Computed values

The (11-20) surface of ZnHfO3 (R3c) (10.6 Å film) was studied in GGA-PBEsol, where its electron affinity χ equals 3.9 eV.
The (010) face of monoclinic Zn2Cd2Se3Te (Cm) (4.2 Å film) was studied in PBE0@PBE, where its electron affinity χ equals 2.8 eV.
The (11-20) face of trigonal AlTlPAs (P3m1) (10.3 Å film) was studied in r²SCAN, where its electron affinity χ equals 4.3 eV.
A 2D form of Janus SnSSe (P3m1) (1 layer) was studied in HSE06@PBE (remark: doubtful), where its electron affinity χ equals 5.2 eV.
Within r²SCAN, the (010) face of monoclinic Hg3Cd2Se2Te3 (Cm) (6.9 Å film) is found to have an electron affinity χ of 4.1 eV.
Within r²SCAN, the (11-20) face of rhombohedral SnSiGe2 (R3m) (4.1 Å film, hydrogen-capped) is found to have an electron affinity χ of 2.9 eV.
Within PBE0@PBE, the (010) face of monoclinic Al3GaAs3Sb (Cm) (6.1 Å film) (remark: doubtful: the step to a band edge, which was taken from another method's bands, may not hold here) is found to have an electron affinity χ of 4.5 eV.
A sheet of HfZrSe4 (C2/m) (1 layer) was studied in LDA, where its electron affinity χ equals 5.4 eV.
Within GGA-PBEsol, the (0001) surface of α-quartz SiO2 (P3221) (9.1 Å film) is found to have an electron affinity χ of 4.7 eV. In experiments on SiO2 (amorphous), the electron affinity is 0.9 eV (300 K, approximate).
A 2D form of rhombohedral ZrSeTe (R3m) (1 layer) was studied in GGA-PBE (remark: doubtful), where its electron affinity χ equals 5.1 eV.
Within PBE+D3(BJ), a sheet of 2H-SnS2 (P-3m1) (1 layer) is found to have an electron affinity χ of 5.2 eV. Experiment gives SnS2 (P-3m1) an electron affinity of 4.16 eV (single crystal, 300 K, slight surface contamination, possible band bending, XPS and IPES).
A 2D form of BiSbSTe2 was studied in SCAN (remark: doubtful), where its electron affinity χ equals 4.4 eV.